[r2SCAN+rVV10] SbC2F3 (Pm): E_form = -1.65 eV per atom
[r2SCAN meta-GGA] Zr5Mg3 (I4/mmm): E_form = 0.08 eV per atom
[r2SCAN+rVV10] LuSrAgTe3 (Cmcm): E_form = -1.35 eV per atom
[r2SCAN meta-GGA] Ni3CoN (Pm-3m): E_form = 0.08 eV per atom